DFT results

crystal & space group & functional & result \\
\hline
CuMgNiCoSe4 & P21/m & r2SCAN+rVV10 & volume 17.6 Å³ per atom \\
Fe$_{2}$Ga$_{4}$Al & P4/mbm, no. 127 & DFT (r2SCAN) & magnetic moment 0.00 μB per atom \\